TiAuCuIn (F-43m), (110) surface, 4.5 Å film by DFT-r2SCAN -> calculated band gap 0.00 eV
Ga₂AlIn₃Sb₆ (No. 157) by DFT-PBEsol -> formation energy -0.06 eV/atom